crystal	system	theory	remark	dissociation energy at 0 K [eV]
the gas-phase dissociation SnOF2⁺ → SnF2⁺ + O	-	ωB97M-V//ωB97X-D3(BJ)	not checked against measurements	2.16
gas-phase fragmentation of the SiF$_3$Cl⁻ anion to Cl⁻ and neutral SiF$_3$	-	ωB97M-V//ωB97X-D3(BJ)	not checked against measurements	1.61
gas-phase dissociation tmeda⁺ → (CH3)2NCH2CH2N(CH2)CH3⁺ + H	parent molecule: tetramethylethylenediamine	ωB97M-V//ωB97X-D3(BJ)	not checked against measurements	1.79
the gas-phase dissociation MoO2(NH2)⁻ → MoO(NH2)⁻ + O	-	ωB97M-V//ωB97X-D3(BJ)	not checked against measurements	7.20
gas-phase cleavage of the parent ion WHCl$_3$⁺ into the fragment ion WHCl$_2$⁺ and atomic Cl	-	ωB97M-V//ωB97X-D3(BJ)	not checked against measurements	4.12
gas-phase dissociation WOCl4(PMe3)⁻ → WOCl3(PMe3) + Cl⁻	-	ωB97M-V//ωB97X-D3(BJ)	not checked against measurements	1.93
gas-phase dissociation Hdmpd⁺ → CH3C(CH)CH3 + CH3CCH2⁺	parent molecule: 2,4-dimethyl-1,3-pentadiene	ωB97M-V//ωB97X-D3(BJ)	not checked against measurements	4.24
the gas-phase dissociation AuCl(PMe3)⁺ → AuCl + PMe3⁺	-	ωB97M-V//ωB97X-D3(BJ)	not checked against measurements	1.88